Crystal & Space group & Case & Functional & Result \\
\hline
TaZr$_2$Mn & #71 & in the unit cell of TaNb$_2$Mn & TM & density of electronic states g(E) within roughly 0.2 eV on either side of the Fermi level 0.922 states/eV per atom; Fermi velocity averaged over the Fermi surface 3.723 10⁵ m/s \\
Hf$_5$Pt$_3$ & #115 & - & DFT-HSE06 & density of electronic states g(E) within roughly 0.2 eV on either side of the Fermi level 0.526 states/eV per atom; modulus of rigidity (Hill average) 67.79 GPa; Young's modulus E in the Hill approximation 179.0 GPa; stiffness matrix element C11 251.6 GPa; stiffness matrix element C12 124.7 GPa; stiffness matrix element C13 101.0 GPa \\
CaPtZn$_2$ & #123 & - & DFT-r2SCAN & density of electronic states g(E) within roughly 0.2 eV on either side of the Fermi level 0.374 states/eV per atom; unscreened plasma energy averaged over polarisation directions 6.800 eV; Drude ħω_p (ab-plane component) 6.760 eV; Drude plasma frequency for light polarized along c 6.879 eV; direction-averaged ρλ 10.33 10⁻¹⁶ Ω m²; resistivity–mean free path product in the basal plane 10.63 10⁻¹⁶ Ω m² \\
Pt5AgSi & P4/mmm & - & MS-PBEl & density of electronic states g(E) within roughly 0.2 eV on either side of the Fermi level 0.757 states/eV per atom \\
LaCuPdAu & #47 & - & PBEsol+SOC & density of electronic states g(E) within roughly 0.2 eV on either side of the Fermi level 0.590 states/eV per atom; Fermi velocity averaged over the Fermi surface 4.284 10⁵ m/s \\
WZrSi$_2$ & #11 & - & r2SCAN+SOC & density of electronic states g(E) within roughly 0.2 eV on either side of the Fermi level 0.352 states/eV per atom \\
Co$_2$Sn$_3$Pb & #42 & at p = 6 GPa & rev-vdW-DF2 & density of electronic states g(E) within roughly 0.2 eV on either side of the Fermi level 0.514 states/eV per atom \\
ZrOsSn & #189 & - & BEEF-vdW & density of electronic states g(E) within roughly 0.2 eV on either side of the Fermi level 0.455 states/eV per atom \\
tetragonal yttrium disilicide & - & under uniaxial strain of +3% in the [100] direction & DFT-HSE06 & density of electronic states g(E) within roughly 0.2 eV on either side of the Fermi level 0.309 states/eV per atom; elastic strain energy 2.868 meV atom⁻¹; uniaxial normal stress (compression negative) 1.762 GPa \\
Sc$_4$B$_2$SbTe & #187 & - & DFT-r2SCAN & density of electronic states g(E) within roughly 0.2 eV on either side of the Fermi level 0.739 states/eV per atom \\
Ti$_4$ZnInN$_2$ & #187 & - & DFT-HSE06 & density of electronic states g(E) within roughly 0.2 eV on either side of the Fermi level 0.322 states/eV per atom \\
TaTiN$_2$ & #36 & - & r2SCAN+SOC & density of electronic states g(E) within roughly 0.2 eV on either side of the Fermi level 0.613 states/eV per atom \\
L12 NbRu$_3$ & - & under uniaxial strain of -1% in the [001] direction & DFT-r2SCAN & density of electronic states g(E) within roughly 0.2 eV on either side of the Fermi level 1.031 states/eV per atom; Fermi velocity averaged over the Fermi surface 5.136 10⁵ m/s; elastic strain energy 1.106 meV atom⁻¹; uniaxial normal stress (compression negative) -2.488 GPa \\
TiF (titanium(I) fluoride) & #166 & biaxial ε$_∥$ = -2%, (0001) plane & rVV10 & density of electronic states g(E) within roughly 0.2 eV on either side of the Fermi level 0.350 states/eV per atom; Fermi velocity averaged over the Fermi surface 1.824 10⁵ m/s; elastic strain energy 8.703 meV atom⁻¹; average in-plane stress (tensile positive) -5.314 GPa \\
MgCuZn$_2$ & #65 & - & BEEF-vdW & density of electronic states g(E) within roughly 0.2 eV on either side of the Fermi level 0.321 states/eV per atom; Fermi velocity averaged over the Fermi surface 11.21 10⁵ m/s \\
A15 Ta$_3$Sn & - & under uniaxial strain of -0.5% in the [111] direction & DFT (LDA) & density of electronic states g(E) within roughly 0.2 eV on either side of the Fermi level 1.122 states/eV per atom \\
Sn2C3Si3 & R3m & - & DFT (LDA) & density of electronic states g(E) within roughly 0.2 eV on either side of the Fermi level 0.229 states/eV per atom \\
BaWO3 & Pm-3m & - & WC & density of electronic states g(E) within roughly 0.2 eV on either side of the Fermi level 0.331 states/eV per atom \\
CdY$_2$Ag & #123 & - & DFT-r2SCAN & density of electronic states g(E) within roughly 0.2 eV on either side of the Fermi level 0.747 states/eV per atom; Fermi velocity averaged over the Fermi surface 3.762 10⁵ m/s \\
ZnAg & #164 & - & optPBE-vdW & density of electronic states g(E) within roughly 0.2 eV on either side of the Fermi level 0.302 states/eV per atom; Fermi velocity averaged over the Fermi surface 9.937 10⁵ m/s \\
Hf$_2$Ta$_2$C$_3$ & #139 & - & DFT (LDA) & density of electronic states g(E) within roughly 0.2 eV on either side of the Fermi level 0.564 states/eV per atom \\
ordered Sn$_{0.4}$Si$_{0.6}$ & #44 & in the unit cell of Ge$_2$Si$_3$ & DFT (LDA) & density of electronic states g(E) within roughly 0.2 eV on either side of the Fermi level 0.095 states/eV per atom \\
BiZn$_4$CsAs$_2$ & #123 & +2% [001] uniaxial strain & DFT-r2SCAN & density of electronic states g(E) within roughly 0.2 eV on either side of the Fermi level 0.079 states/eV per atom; elastic strain energy 1.375 meV atom⁻¹; uniaxial normal stress (compression negative) 0.817 GPa \\
ordered Hf$_{0.5}$Zr$_{1.5}$Pd & #99 & at p = 4 GPa & WC & density of electronic states g(E) within roughly 0.2 eV on either side of the Fermi level 0.691 states/eV per atom \\